{"formula": "RhCoAl2", "sg": "P4/mmm", "case": "(110) surface, 8.3 Å film", "xc": "WC", "remark": "doubtful: it includes the strain energy of another functional's geometry", "surface energy per unit area [J/m²]": 2.18}
{"formula": "MgZnSe2", "sg": "R3m", "case": "Mg-site Ga, 1 in 7", "xc": "DFT (PBE)", "unit-cell parameter a [Å]": 4.146, "lattice constant c [Å]": 20.52, "average nearest-neighbor distance at the 4-coordinate dopant site [Å]": 2.607, "relative change in volume per atom [%]": 0.763}
{"formula": "Al3N2P", "sg": "Imm2", "case": "(100) surface, 8.4 Å film", "xc": "DFT (PBE)", "E_vac − E_CBM [eV]": 3.71}
{"formula": "β-TaNO (010) surface", "sg": "P21/c", "case": "10.1 Å film", "xc": "r2SCAN meta-GGA", "remark": "doubtful: it includes the strain energy of another functional's geometry", "surface energy per unit area [J/m²]": 3.33}
{"formula": "TiTaCoAl3", "sg": "Amm2", "xc": "DFT (PBEsol)", "density of states within about 0.2 eV of the Fermi energy [states/eV per atom]": 0.441}
{"formula": "SiPb", "sg": "P63mc", "case": "(11-20) surface, 4.4 Å film", "xc": "DFT (PBE)", "⟨dNN⟩ [Å]": 2.672, "separation of the film's two opposite outermost atomic planes [Å]": 2.793, "minimum nearest-neighbour distance [Å]": 2.672}
{"formula": "Pt5InP", "sg": "P4/mmm", "case": "P-site Ga, 1 in 4", "xc": "DFT (PBE)", "substitution energy [eV]": 0.21}
{"formula": "MgCd7S4Te2Se2", "sg": "Pm", "xc": "PW91", "CBM effective mass [m₀]": 0.10}